Calculated properties

CrAs2 (space group P63/mmc) by MACE-MPA-0 (machine-learned potential) (remark: doubtful: it relaxed to a cell whose proportions differ from the given one's by over 8%) -> lowest optical phonon at the zone centre (negative if imaginary) 31.67 cm⁻¹
zincblende MnTe by rev-vdW-DF2 -> net moment 2.4 μB/atom
YMo₂B₆ (space group P6/mmm, #191), same cell size and shape as YNb₂B₆ by r2SCAN -> mean distance to the nearest neighbour 1.997 Å, mean distance from the Mo site to its 12 nearest neighbours 2.506 Å
NiPt₃Cu₈ (space group P3̄m1, #164) by PBEsol -> bulk modulus 204 GPa